Computed values

[DFT-r2SCAN] La2Ir3AuAs4 (P-4m2): V_zz(Au) = -2.94 ×10²¹ V/m², asymmetry parameter η of the Au EFG tensor = 0.00